DFT results

With DD-r2SCANH with spin-orbit coupling, we obtain for Cu2ZnSiSe4 in Pmn21 a calculated band gap Eg of 1.72 eV. Experiment gives it a band gap of 2.2 eV (orthorhombic, wurtzite-derived).